DFT results

Hf3Ge2 in P4/mbm, La substituting for Hf (4-fold site), 1 in 18
functional: SevenNet-0 (machine-learned potential)
ΔE_sub: 0.88 eV

CsICl6 in R-3m, neutral I vacancy, 32-atom cell
functional: PBEsol
remark: doubtful: the cell's symmetry or starting geometry may have kept it from a lower structure
net magnetic moment of the simulation cell (spin only): 5 μ_B
maximum site-projected spin moment: 0.731 μ_B

hafnium titanium indium carbide (Hf₂TiInC) in #10, Cd-for-In substitution, substituted fraction x = 1/6
functional: r2SCAN
ΔE_sub: 0.36 eV

Ag₂CdSiSe₄ in #121
functional: MGGAC
calculated largest E_g near the Fermi energy: 1.385 eV
calculated E_gap (HOMO-LUMO): 1.385 eV

yttrium palladium silicide (YPd₇Si₂) in #139, (100) facet, 6.0 Å thin film
functional: HSE06
electronic density of states near the Fermi level (within about 0.2 eV): 0.291 states/eV per atom

ordered Ga₀.₄Al₀.₆N in #12, neutral interstitial O, 40-atom host supercell, chemical potentials taken from the elemental phases
functional: PBEsol
formation enthalpy: 1.44 eV

intermetallic Rh₅CuAl₄ in #123, neutral Rh-on-Al antisite defect (8-fold site), 40-atom host supercell, chemical potentials taken from the elemental phases
functional: r2SCAN
formation enthalpy: 3.55 eV

ordered Zr₀.₅Ti₀.₅S₂ in #10
functional: BEEF-vdW
volume: 22.9 Å^3/atom